polar orthorhombic ZrO2 by mBJ => CBM effective mass 1.39 m₀
PbGa2O4 (space group Cc), -0.75% biaxial strain in the (001) plane by GLLB-SC => CBM effective mass 0.96 m₀
NbAg3Se4 (space group P-43m) by PBE+D3(BJ)-ATM => CBM effective mass 1.23 m₀
TiHfO4 (space group P-4m2), external pressure of 12 GPa by r²SCAN (remark: doubtful) => CBM effective mass 1.11 m₀
AlIn3Cu4O8 (space group P2/m), uniaxial [001] strain of +1%, laterally clamped by r²SCAN => CBM effective mass 0.50 m₀
MoW3S4Se4 (space group P3m1) by PBE+D3(BJ) => CBM effective mass 0.57 m₀
Ga5InTe6, two-dimensional crystal, +1.2% equibiaxial in-plane strain by r2SCAN+D3(BJ) => CBM effective mass 0.30 m₀
Cd2AgCCl (space group Imma), Ima2 ordered phase by PBE+D3(BJ) => CBM effective mass 0.24 m₀
TiO2 (space group Fd-3m), external pressure of 1.5 GPa by WC => CBM effective mass 0.92 m₀; vs experimental value: TiO2 (anatase, I41/amd) at ambient pressure: electron mass = 1 m_e (single crystal)
MgCdSn2O6 (space group R3), at 4 GPa by MS2 => CBM effective mass 0.23 m₀
InB7N8 (space group Cmm2) by PBE+D3(BJ) => CBM effective mass 0.77 m₀
PbCl2 (space group P42/mnm) by GLLB-SC => CBM effective mass 0.70 m₀
monoclinic WO3 (space group P21/c), +2% uniaxial strain along [010] by GGA-PBEsol (remark: doubtful) => CBM effective mass 0.38 m₀; vs experimental value: unstrained WO3 (P21/c): electron mass = 0.9 m_e (298 K, approximate value)
Zr2HfO6 (space group P-3m1), at 2.5 GPa by r²SCAN => CBM effective mass 0.95 m₀
In2SrBaO5 (space group Cc) by r²SCAN => CBM effective mass 0.30 m₀
In2GeSiO7 (space group Cm) by GGA-PBE => CBM effective mass 0.29 m₀